With rev-vdW-DF2, we obtain for an ordered monolayer of the thiol C11H22S (R-SH → RS* + ½ H2, R = undec-10-enyl) on (110) face of bare molybdenum (remark: this kind of calculation missed its lab check) a coverage Γ of lowest E per molecule (tested at 3.58, 4.09 and 4.77) of 3.58 molecules/nm².